Simulation summary

amorphous SiO2 surface with an OH density of 4.1 nm⁻², reaction O-H* + Ru(chd)(CO)3 → O-Ru(CO)3(chd·H)* (Ru(chd)(CO)3 = tricarbonyl(1,3-cyclohexadiene)ruthenium) at a full inhibitor layer of bis(dimethylamino)dimethylsilane (bound by SiMe2(NMe2)2 + H* → SiC4H12N* + C2H7N; 2.1 per nm²), at a gas pressure of 10 Pa, in a 1.45 nm² simulation cell by transition-state theory on ωB97M-V//r²SCAN+rVV10 (remark: not checked against measurements; from a constrained structure, not a true saddle; one patch of a glass that a learned potential made; the slab has a lower form; with estimated vibrations) => log10 of the forward rate constant from the adsorbed state (s⁻¹) at 250 °C -29.9
clean ruthenium (0001) surface, reaction Hf(NEtMe)4 → Hf(NEtMe)3* + NEtMe* (Hf(NEtMe)4 = tetrakis(ethylmethylamido)hafnium) at a full inhibitor layer of butanal (bound by butanal → C4H7O* + ½ H2; 3.8 per nm²), at a gas pressure of 10 Pa, in a 1.57 nm² simulation cell by transition-state theory on rev-vdW-DF2//r²SCAN+rVV10 (remark: not checked against measurements; from a constrained structure, not a true saddle; the inhibitors move aside, over an unknown barrier; with estimated vibrations) => log10 of the forward rate constant from the adsorbed state (s⁻¹) at 250 °C -14.2
clean copper (111) surface, reaction HfCp2Cl2 → Hf(C5H5)2Cl* + Cl* (HfCp2Cl2 = dichlorobis(cyclopentadienyl)hafnium), at a gas pressure of 10 Pa, in a 0.88 nm² simulation cell by transition-state theory on rev-vdW-DF2//r²SCAN+rVV10 (remark: this method missed its lab check on sticking probabilities) => log10 of the forward rate constant from the adsorbed state (s⁻¹) at 250 °C 7.2
amorphous Si3N4 with 4.3 NH2 and 4.3 NH per nm², reaction N-H* + HfCp(NMe2)3 → N-Hf(C5H5)(NMe2)2* + HNMe2 (HfCp(NMe2)3 = (cyclopentadienyl)tris(dimethylamido)hafnium) at a full inhibitor layer of butylamine (bound by BuNH2 → C4H11N*; 1.7 per nm²), 1.16 nm² cell, gas at 10 Pa by transition-state theory on HSE06-D3(BJ)//r²SCAN+rVV10 (remark: not checked against measurements; an unconfirmed saddle; its edge-sharing tetrahedra may be unusually reactive; one patch of a glass that a learned potential made; the slab has a lower form; with estimated vibrations) => log10 of the forward rate constant from the adsorbed state (s⁻¹) at 250 °C -0.2
Cu2O(100) with 5.6 bridging OH per nm² (a model of copper's native oxide), carrying the product of O-H* + Ru(PhEt)(Et-chd) → O-Ru(PhEt)(Et-chd·H)*, reaction Ru(PhEt)(Et-chd·H)* + H2 → RuH(PhEt)* + Et-chd·H2, at a gas pressure of 10 Pa, in a 1.43 nm² simulation cell by transition-state theory on rev-vdW-DF2//r²SCAN+rVV10 (remark: not checked against measurements; a lower path may exist; a spin crossing wasn't calculated; an unconfirmed saddle; its electronic state is in doubt; the path was followed in a higher electronic state; the saddle may be that of another motion; with estimated vibrations) => log10 of the forward rate constant from the adsorbed state (s⁻¹) at 250 °C 1.3
amorphous HfO2 surface with an OH density of 6.7 nm⁻², reaction HfCl4 → HfCl3* + Cl* at a full inhibitor layer of iodoethane (bound by EtI → C2H5* + I*; 1.7 per nm²), at a gas pressure of 10 Pa, in a 1.19 nm² simulation cell by transition-state theory on ωB97M-V//r²SCAN+rVV10 (remark: not checked against measurements; one patch of a glass that a learned potential made; with estimated vibrations) => log10 of the forward rate constant from the adsorbed state (s⁻¹) at 250 °C 1.5
Si(100)-(2×1):H with one H per dimer atom, reaction Si-H* + Si3H8 → Si-SiH2(SiH3)* + SiH4, at a gas pressure of 10 Pa, in a 1.18 nm² simulation cell by transition-state theory on HSE06-D3(BJ)//r²SCAN+rVV10 (remark: r2SCAN+rVV10 missed its lab check on sticking probabilities; with estimated vibrations) => log10 of the forward rate constant from the adsorbed state (s⁻¹) at 250 °C -9.0
bare (100) face of TiN, reaction Ru(PhEt)(Et-chd) → Ru(PhEt)* + Et-chd* (Ru(PhEt)(Et-chd) = (1-ethyl-1,4-cyclohexadiene)(ethylbenzene)ruthenium) at a full inhibitor layer of ethanol (bound by EtOH → C2H5O* + ½ H2; 6.7 per nm²), at a gas pressure of 10 Pa, in a 1.78 nm² simulation cell by transition-state theory on optB88-vdW//r²SCAN+rVV10 (remark: not checked against measurements; a surface atom is drawn up, over an unknown barrier; from a constrained structure, not a true saddle; its electronic state is in doubt; with estimated vibrations) => log10 of the forward rate constant from the adsorbed state (s⁻¹) at 250 °C -51.1